{"formula": "AlN", "case": "N_{i}-H_{i}, charge -1, spin 1/2, about Cs symmetry, nucleus: N with 4 Al at 1.76 to 1.94 Å and 1 N at 2.00 Å, part of the defect and with the most spin", "xc": "r2SCAN on HSE06 geometries", "remark": "this charge is never the stable one", "¹⁴N nuclear quadrupole coupling constant [MHz]": 3.38, "site spin magnetisation (Voronoi-cell integration) [electrons]": 0.563}